Compound  Symmetry  System  Method  Remark  Result  experiment
CsCdTlF4  I4mm  -  G0W0+BSE  -  ground-state direct-exciton binding energy 0.985 eV; E_X (lowest bright state) 5.703 eV; BSE refractive index at 589 nm 1.749  -
trigonal silver(I) dicyanamide  -  +3% uniaxial deformation along [1-100]  HSE06+BSE  -  ground-state direct-exciton binding energy 0.712 eV; E_X (lowest bright state) 3.868 eV; BSE refractive index at 589 nm 2.095  -
La2MgO6Ti  C2/m  -  HSE06+BSE  doubtful  ground-state direct-exciton binding energy 0.765 eV; E_X (lowest bright state) 4.507 eV; BSE refractive index at 589 nm 2.274  -
TlPF6  R-3m  -  HSE06+BSE  -  ground-state direct-exciton binding energy 1.461 eV; E_X (lowest bright state) 6.115 eV; BSE refractive index at 589 nm 1.653  -
BeO  P42/mnm  -1% uniaxial strain along [110]  HSE06+BSE  -  ground-state direct-exciton binding energy 0.727 eV; E_X (lowest bright state) 8.577 eV; BSE refractive index at 589 nm 1.753  unstrained BeO (hexagonal, P63mc): refractive index 1.719 (293 K); unstrained BeO (wurtzite, P63mc): exciton binding energy 175 meV, or 0.175 eV
AlO4ScZn  R3m  +2.4% uniaxial deformation along [0001]  HSE06+BSE  -  ground-state direct-exciton binding energy 0.488 eV; E_X (lowest bright state) 4.420 eV; BSE refractive index at 589 nm 2.008  -
Y2CN2O2  P63/mmc  +0.75% uniaxial strain along [0001]  HSE06+BSE  -  ground-state direct-exciton binding energy 0.734 eV; BSE refractive index at 589 nm 2.051  -
CdF6ScTl  P312  fixed CsScCdF6 cell  HSE06+BSE  -  ground-state direct-exciton binding energy 1.861 eV; E_X (lowest bright state) 5.160 eV; BSE refractive index at 589 nm 1.659  -